First-principles data

formula; case; method; remark; result
the reaction Al(CH3)2(Cp)* → Al(CH3)(Cp)* + CH3* on Al-terminated θ-CuAl2(001); -; rev-vdW-DF2; this method missed its lab check; "ETS − EIS, with the adsorbed reactant as initial state 0.16 eV; apparent activation barrier, referenced to the gas-phase reactant -0.85 eV"
reaction SiF2N(CH3)2* → N(CH3)2* + SiF2* on Si-terminated PtSi(011) (axes b < a < c); -; optB88-vdW//rev-vdW-DF2; the same calculation in rev-vdW-DF2 missed its lab check; ETS − EIS, with the adsorbed reactant as initial state 0.66 eV
the reaction CH3O* → CH3* + O* on Ni/Si-terminated NiSi(111); -; RPBE//rev-vdW-DF2; -; ETS − EIS, with the adsorbed reactant as initial state 1.65 eV
elementary step CH3CH2CH3* → CH3CH2CH2* + H* on the Si-terminated (210) surface of TiSi (cell with b < c < a); -; rev-vdW-DF2; this method missed its lab check; "ETS − EIS, with the adsorbed reactant as initial state 1.05 eV; apparent activation barrier, referenced to the gas-phase reactant 0.61 eV"
loss of one H atom from adsorbed CH3CH(CH2)OH to the Co(0001) surface, leaving CH3CH(CH)OH* and H*; -; r2SCAN+rVV10//rev-vdW-DF2; the same calculation in rev-vdW-DF2 missed its lab check; ETS − EIS, with the adsorbed reactant as initial state 0.59 eV
reaction H2* → 2 H* on Ru(0001) precovered with 1.9 dmpd per nm²; 1.59 nm² cell, dmpd: 2,4-dimethylpentadienyl; RPBE//rev-vdW-DF2; an adsorbed state may be short-lived; ETS − EIS, with the adsorbed reactant as initial state 0.01 eV
reaction AlH(iPr-amd)* → AlH* + iPr-amd* on Al/Ni-terminated NiAl(110); iPr-amd: N,N'-diisopropylacetamidinate; RPBE//rev-vdW-DF2; the saddle has no imaginary mode on a rigid slab; ETS − EIS, with the adsorbed reactant as initial state 2.51 eV
the reaction CNH* → CN* + H* on Ni-terminated δ-Ni2Si(100) (axes b < a < c); -; rev-vdW-DF2; this method missed its lab check; ETS − EIS, with the adsorbed reactant as initial state 0.89 eV